First-principles data

LiAgGa2S4 in #121 ((001) in-plane biaxial strain of +1.2%) was studied in LDA, where its strain-induced change in total energy equals 1.504 meV atom⁻¹ and its half-trace of the in-plane stress tensor (compression negative) equals 1.004 GPa.
Within rev-vdW-DF2, YScAu2Ge2 in P3m1 (-0.8% biaxial strain in the (0001) plane) is found to have a strain-induced change in total energy of 1.993 meV atom⁻¹ and a half-trace of the in-plane stress tensor (compression negative) of -1.958 GPa.
Within r2SCAN+D4, ordered Cs0.25K0.75Cl in #65 ((010) in-plane biaxial strain of +3%) is found to have a strain-induced change in total energy of 7.879 meV atom⁻¹ and a half-trace of the in-plane stress tensor (compression negative) of 1.136 GPa.
Hf3SnO8 in #121 ((001) in-plane biaxial strain of +3.6%) was studied in PET-OMat-S (machine-learned potential), where its strain-induced change in total energy equals 43.34 meV atom⁻¹ and its half-trace of the in-plane stress tensor (compression negative) equals 16.03 GPa.
Within GGA-PBEsol, rock-salt gallium nitride ((111) in-plane biaxial strain of -3%) is found to have a strain-induced change in total energy of 32.85 meV atom⁻¹ and a half-trace of the in-plane stress tensor (compression negative) of -19.72 GPa.
BeHgZn2S4 in R3m (+0.75% uniaxial strain along [1-100]) was studied in GGA-PBEsol, where its strain-induced change in total energy equals 0.259 meV atom⁻¹ and its axial stress under uniaxial loading (tensile positive) equals 0.575 GPa.
post-perovskite magnesium metasilicate (shear strain of +3.38% between the [010] and [100] directions) was studied in rigid-ion Morse (force field), where its strain-induced change in total energy equals 1.104 meV atom⁻¹ and its σ_shear equals 1.208 GPa.
AgLi2LaP2 in #164 (uniaxial strain ∥ [0001]: -3%) was studied in GGA-PBEsol, where its strain-induced change in total energy equals 6.244 meV atom⁻¹ and its axial stress under uniaxial loading (tensile positive) equals -3.847 GPa.
hexagonal palladium monotelluride (uniaxial strain ∥ [0001]: -0.75%) was studied in PET-OMat-S (machine-learned potential), where its strain-induced change in total energy equals 0.325 meV atom⁻¹ and its axial stress under uniaxial loading (tensile positive) equals -0.666 GPa.
Within optB88-vdW, hexagonal zinc telluride in #186 ((10-10) in-plane biaxial strain of -0.75%) is found to have a strain-induced change in total energy of 0.908 meV atom⁻¹ and a half-trace of the in-plane stress tensor (compression negative) of -0.637 GPa.
SrPb5Te6 in #12 ((010) in-plane biaxial strain of +1.5%) was studied in PET-MAD-S 1.6 (machine-learned potential), where its strain-induced change in total energy equals 3.470 meV atom⁻¹ and its half-trace of the in-plane stress tensor (compression negative) equals 1.009 GPa.
Within MACE-MPA-0 (machine-learned potential), CoNi2Ga in #123 (uniaxial strain ∥ [001]: -2%) is found to have a strain-induced change in total energy of 1.993 meV atom⁻¹ and an axial stress under uniaxial loading (tensile positive) of -2.580 GPa.
Within SevenNet-0+D3(BJ) (machine-learned potential), In3Ga3SSe5 in Cm (+0.5% biaxial strain in the (001) plane) is found to have a strain-induced change in total energy of 0.217 meV atom⁻¹ and a half-trace of the in-plane stress tensor (compression negative) of 0.261 GPa.
Within PET-MAD-S 1.6 (machine-learned potential), Al4PAs3 in Pmm2 (-1.5% uniaxial strain along [001]) is found to have a strain-induced change in total energy of 1.161 meV atom⁻¹ and an axial stress under uniaxial loading (tensile positive) of -1.089 GPa.
Within optB88-vdW, AgSc2AsSe2 in #119 (uniaxial strain ∥ [100]: +2%) is found to have a strain-induced change in total energy of 0.801 meV atom⁻¹ and an axial stress under uniaxial loading (tensile positive) of 0.467 GPa.
Ti4RuPd in P4/mmm (-3% biaxial strain in the (001) plane, other dimensions held) was studied in HISS, where its strain-induced change in total energy equals 38.23 meV atom⁻¹ and its half-trace of the in-plane stress tensor (compression negative) equals -14.42 GPa.